{"formula": "polycrystalline fcc silver wire with 1 nm of insulating liner", "case": "2:1 depth:width trench, 295 K, diffuse surface scattering, grain length = wire width", "xc": "PBEsol + a Boltzmann-Landauer line model", "remark": "not checked against measurements; some of the line model's inputs missed their lab checks; the grain boundaries' resistance may not be converged; the grain boundaries' resistance may depend on the cell", "line resistance per unit length at 8 nm trench width [Ω/μm]": 1560, "line resistance per unit length at 10 nm trench width [Ω/μm]": 730, "line resistance per unit length at 15 nm trench width [Ω/μm]": 201, "line resistance per unit length at 20 nm trench width [Ω/μm]": 84.6, "line resistance per unit length at 50 nm trench width [Ω/μm]": 6.76, "line resistance per unit length at 12 nm trench width [Ω/μm]": 403}
{"formula": "polycrystalline C11b WSi2 interconnect line with a 0.5 nm nonconducting liner", "case": "2:1 depth:width trench, 295 K, diffuse surface scattering, grain length = wire width", "xc": "PBEsol + spin-orbit coupling + a Boltzmann-Landauer line model", "remark": "not checked against measurements; some of the line model's inputs missed their lab checks; the grain boundaries' resistance may depend on the cell; the grain boundaries' resistance may not be converged; another form of a grain boundary would change it", "line resistance per unit length at 8 nm trench width [Ω/μm]": 28300, "line resistance per unit length at 10 nm trench width [Ω/μm]": 13800, "line resistance per unit length at 15 nm trench width [Ω/μm]": 3870, "line resistance per unit length at 20 nm trench width [Ω/μm]": 1610, "line resistance per unit length at 50 nm trench width [Ω/μm]": 110}
{"formula": "polycrystalline fcc rhodium wire with 1 nm of insulating liner", "case": "trench twice as deep as wide, 295 K, diffuse walls, no grain boundaries", "xc": "PBEsol + a Boltzmann-Landauer line model", "remark": "not checked against measurements; some of the line model's inputs missed their lab checks", "line resistance per unit length at 12 nm trench width [Ω/μm]": 272}
{"formula": "CsCl-type NiAl polycrystalline interconnect with a 2 nm dielectric liner", "case": "2:1 depth:width trench, 295 K, diffuse surface scattering, grain length = wire width", "xc": "LAK + a Boltzmann-Landauer line model", "remark": "not checked against measurements; some of the line model's inputs missed their lab checks; the grain boundaries' resistance may not be converged; the grain boundaries' resistance may depend on the cell", "line resistance per unit length at 10 nm trench width [Ω/μm]": 2610, "line resistance per unit length at 15 nm trench width [Ω/μm]": 600, "line resistance per unit length at 20 nm trench width [Ω/μm]": 242, "line resistance per unit length at 50 nm trench width [Ω/μm]": 19.9}